Simulation summary

1. SnBrF (space group Pna21, No. 33): r²SCAN+rVV10 calculated least direct gap 3.35 eV
2. Mg2PdH6 (space group Fm-3m, No. 225): r2SCAN volume 8 Å³/atom
3. Rb2W4O13 (space group Cmm2, No. 35): r2SCAN (remark: without LO-TO splitting) highest zone-center phonon frequency 988 cm-1
4. Sc2Se2S (space group Immm): r²SCAN+rVV10 volume 23 Å³/atom
5. (NH4)3Ga2(PO4)3 (space group C2/c): r2SCAN density 2.74 g/cm³, energy above competing phases -18 meV/atom, cohesive energy 4.35 eV/atom; vs measured: (NH4)3Ga2(PO4)3 (monoclinic): density = 2.73 g/cm³ (calculated from X-ray cell)
6. O3-nickel dioxide: r²SCAN+rVV10 mean electron effective mass 0.96 m_e
7. NaZnScTe3 (space group Cmcm, No. 63): r²SCAN+rVV10 mean electron effective mass 0.70 m_e
8. LiMoO3 (space group Im-3): r2SCAN density 4.84 g/cm³, cohesive energy 5.33 eV/atom, states at Fermi level 0.247 per eV per atom